Calculated properties

Cu3AsTe2Se2 (C2), +3% uniaxial strain along [001] by PBEsol -> lowest optical phonon frequency at Γ (imaginary shown as negative) 55.02 cm⁻¹